Simulation summary

MgTlH3 [Pm-3m]; MACE-MPA-0 (machine-learned potential); mean atomic volume 13.0 Å³/atom